First-principles data

According to rev-vdW-DF2//r2SCAN+rVV10, the reaction O-H* + PH2(tBu) → O-PH(tBu)* + H2 (PH2(tBu) = (tert-butyl)phosphine) on a-Si<sub>2</sub>N<sub>2</sub>O (NH<sub>2</sub>: 1.7 nm⁻², OH: 3.4 nm⁻², NH: 3.4 nm⁻²) (cell footprint 1.18 nm²) (remark: not checked against measurements; its edge-sharing tetrahedra may be unusually reactive; one patch of a glass that a learned potential made; the slab has a lower form) has an overall reaction energy, separated reactants to separated products of -0.35 eV.

At the HSE06-D3//r2SCAN+rVV10 level, adsorption system of XeF<sub>2</sub> on hydroxylated Y<sub>2</sub>O<sub>3</sub>(111) (bixbyite), 3.1 bridging OH nm^-2 (coverage 0.52 × 10¹⁴ cm⁻², molecular state) (remark: not checked against measurements; at best metastable, as a reacted form is lower in r2SCAN+rVV10) shows an E<sub>ads</sub> (negative for stable adsorption) of -0.63 eV.